DFT results

When CH2CH2OH on PF3-precovered Ir(111) (2.9 PF3/nm²) (A = 1.03 nm²) is calculated with rev-vdW-DF2 (remark: this method missed its lab check on clean surfaces), the ΔE_form with CH4, H2O and H2 gases as the energy reference is 1.15 eV and the weakening of adsorption relative to the clean surface (positive if weaker) is 0.00 eV.

We ran rev-vdW-DF2 on CH3N(CH)CH(ads) on RuAl(110) with Al/Ru termination (remark: this method missed its lab check) and found that its ΔE_form with CH4, NH3 and H2 gases as the energy reference is 3.09 eV.

When adsorbed SiH3SiH2 on Ru(0001) with preadsorbed Cl at 5.9 atoms/nm² (A = 1.02 nm²) is calculated with rev-vdW-DF2 (remark: this method missed its lab check on clean surfaces; an adsorbate has partly split), the formation energy ΔEf with respect to gaseous SiH4 and H2 is -2.79 eV.

We ran HSE06 on oxygen vacancy in amorphous InGaZnO4 (cooling rate 3 K/ps) (mean over 3 sites with 1 In + 1 Ga + 1 Zn around the O site, Fermi level at the conduction band minimum, against ½O2) (remark: a learned potential made the glass; not checked against measurements) and found that its ΔEf (charge +2) is 4.08 eV.

We ran optB88-vdW//rev-vdW-DF2 on AlHCp adsorbed on Al-terminated NiAl(100) (remark: the same calculation in rev-vdW-DF2 missed its lab check; an adsorbate's ring lies on the surface, and has nearly left its metal) and found that its formation energy (reference species: Al(s), CH4(g), H2(g)) is 3.41 eV.

We ran r2SCAN on a near-interface Si vacancy in SiO2/Si(111) (in Si, 7.8 Å from interface 2, site coordinated by 4 Si, EF at the Si VBM, chemical potential referenced to Si) (remark: one site in one model; a nearby site is lower; a lower state of another sort isn't counted; not checked against measurements) and found that its ΔEf, charge state 0 is 3.95 eV and its ΔEf, charge state -1 is 4.53 eV.

We ran r2SCAN on interstitial H in the Al2O3/Ge(001) interface region (0.0 Å into the amorphous Al2O3 from interface 2, the lower (001) face of Ge against Al2O3, bonded to 1 O at charge +1, bonded to 1 Ge at charge -1, Fermi level at the VBM of Ge, against H2 molecules) (remark: one site in one model; its depth differs with its charge; not checked against measurements) and found that its ΔEf, charge state -1 is 0.65 eV.

When adsorbed CH3CHOH on Rh(111) with preadsorbed F at 9.9 atoms/nm² (A = 1.01 nm²) is calculated with rev-vdW-DF2 (remark: this method missed its lab check on clean surfaces; includes a transfer of charge that depends on the cell, and is probably overstated), the ΔE_form with CH4, H2O and H2 gases as the energy reference is 0.04 eV.

When the N dopant at the O site of amorphous Ga-Zn-O with cation ratio Ga:Zn = 2:1 (at an O site that in the defect-free host had Ga at 1.94 Å, Zn at 1.97 Å, Zn at 1.98 Å and Ga at 2.13 Å, electron chemical potential at the CBM, atoms exchanged with ½N2 and ½O2) is calculated with r2SCAN (remark: a learned potential made the glass; not checked against measurements, and a related check on crystals missed; one site in one model; includes a lasting rearrangement of the glass), the ΔEf (charge +1) is 5.89 eV.

When Al(CH3)2 adsorbed on Al-terminated θ-CuAl2(001) precovered with 6.8 I per nm² (1.46 nm² cell) is calculated with r2SCAN+rVV10//rev-vdW-DF2 (remark: the same calculation in rev-vdW-DF2 missed its lab check on clean surfaces), the formation energy (reference species: Al(s), CH4(g), H2(g)) is 0.43 eV.

When a near-interface V_Si at SiO2/4H-SiC(1-100) (1.0 Å into the 4H-SiC from interface 1, at a site bonded to 3 C + 1 O, Fermi level at the VBM of 4H-SiC, against Si) is calculated with r2SCAN (remark: one site in one model; the defect moves or rebonds away from this site; includes a wider rearrangement of the stack; not checked against measurements), the ΔEf, charge state +2 is 3.71 eV, the ΔEf, charge state +1 is 4.37 eV, the ΔEf, charge state 0 is 5.52 eV and the ΔEf, charge state -1 is 7.33 eV.

When C2H5 on (CH3)3CN-precovered Mo(110) (2.9 (CH3)3CN/nm²) (A = 1.75 nm²) is calculated with optB88-vdW//rev-vdW-DF2 (remark: the same calculation in rev-vdW-DF2 missed its lab check on clean surfaces), the formation energy ΔEf with respect to gaseous CH4 and H2 is 0.76 eV.